Simulation summary

Ta<sub>6</sub>Mo<sub>5</sub>Co (Immm, orthorhombic), (001) surface, 20.2 Å slab / optPBE-vdW (remark: doubtful: it includes the strain energy of another functional's geometry) / surface energy σ: 2.88 J m⁻²
Ga<sub>4</sub>AlAsSb<sub>4</sub> (Cm, monoclinic), (010) surface, 8.5 Å slab / r2SCAN+D3(BJ)-ATM+SOC (remark: doubtful: it includes the strain energy of another functional's geometry) / surface energy σ: 0.68 J m⁻²